With r²SCAN+rVV10, we obtain for ScAsO4 [P21/c] an energy separation to the next conduction band at the CBM of 1.05 eV, a closest approach in energy of the top valence band to the next lower band around the VBM of 0.40 eV, a hole effective mass in the lightest direction of 1.36 m_0, a hole effective mass in the heaviest direction of 4.05 m_0, an energy separation between the VBM and the opposite-spin valence band edge of 0.00 eV and an energy separation to the next band at the valence band maximum of 0.42 eV.

Calculations on GaVI2Br [Cmcm] with r²SCAN+rVV10 yield an energy separation to the next conduction band at the CBM of 0.72 eV, a closest approach in energy of the top valence band to the next lower band around the VBM of 0.01 eV, a hole effective mass in the lightest direction of 4.95 m_0, a hole effective mass in the heaviest direction of 8.64 m_0, an energy separation between the VBM and the opposite-spin valence band edge of 0.00 eV and an energy separation to the next band at the valence band maximum of 0.09 eV.